Simulation summary

| Crystal | Case | Functional | Remark | Result |
|---|---|---|---|---|
| F_O in an amorphous HfO2/amorphous SiO2 stack between TiN(001) electrodes with 1.7 excess O per nm² | 9.0 Å from the electrode's outer plane at interface 2 (with the amorphous SiO2) and 1.8 Å from the boundary between the oxides, in the amorphous SiO2, at a site bonded to 2 Si, 8.6×10¹³ per cm² | r2SCAN | one site in one model; includes a wider rearrangement of the stack; a lone defect's would differ; not checked against measurements | E_f at the electrode's EF (F2 and O2 molecule references) 1.53 eV |
| interstitial-type Cl defect in an electrode/dielectric/electrode stack of Ru(0001) and amorphous HfO2 | N = 10.5×10¹³ cm⁻², 1.8 Å from the electrode's outermost plane at interface 1 | HSE06 | one site in one model; run without spin; not checked against measurements | defect formation energy at the electrode Fermi level, referenced to Cl2 molecules -1.62 eV |
| C_i in an m-HfO2(010) stack between TiN(001) electrodes with 7.5 O/nm² in excess | N = 9.4×10¹³ cm⁻², 0.7 Å from the electrode's outermost plane at interface 1 | r2SCAN | one site in one model; not checked against measurements | formation energy at the electrode's Fermi level (against graphite) 1.72 eV |
| Ti_Hf substitutional defect in the Ti3AlC(001)/m-HfO2(001)/Ti3AlC(001) heterostructure | in monoclinic HfO2, 8.4 Å from the outermost electrode layer at interface 2, site with 7 O nearest neighbours, areal density 7.5×10¹³ cm⁻² | HSE06 | one site in one model; includes a false magnetism of the electrode; far spins add noise; a hybrid's energy for a metal is a doubtful reference; not checked against measurements | formation energy (EF = electrode Fermi level, μ_Ti and μ_Hf from hcp Ti and hcp Hf) 0.66 eV |
| substitutional Ge_Hf in a Mo(110)/m-HfO2(010)/Mo(110) stack with 5.6 excess O atoms per nm² | at interface 1, 2.8 Å from the electrode's outer plane, bonded to 7 O, 9.4×10¹³ per cm² | HSE06 | one site in one model; includes another atom's leaving its site; a hybrid's energy for a metal is a doubtful reference; not checked against measurements | defect formation energy (DFE) at the electrode EF for Ge and Hf(hcp) reservoirs 5.70 eV |
| interstitial H in a stack of amorphous Al2O3 between Ru(0001) electrodes | 3.4 Å from the electrode's outer plane at interface 1, in the amorphous Al2O3, 10.5×10¹³ per cm² | LAK | one site in one model; only one void was searched; not checked against measurements | defect formation energy at the electrode Fermi level, referenced to H2 molecules 0.44 eV |
| Al replacing Ta in the TaN(001) / a-SiO2 / TaN(001) stack with 4.0 O atoms per nm² in excess | site coordinated to 5 N and 1 O, 2.1 Å from the electrode's surface plane at interface 1, 8.0×10¹³ cm⁻² | LAK | one site in one model; the defect moves or rebonds away from this site; includes another atom's leaving its site; not checked against measurements | formation energy at the electrode's Fermi level (against fcc Al and bcc Ta) -1.55 eV |